{"compound": "SiMe3(NHSiMe3) adsorbed on bare AlN(10-10)", "system": "coverage 0.59 per nm², intact", "method": "r²SCAN+rVV10", "remark": "at best metastable, as a reacted form is lower in r2SCAN+rVV10", "adsorbate net charge from Bader analysis [e]": -0.17, "adsorbate-induced shift of the vacuum level [eV]": -1.03}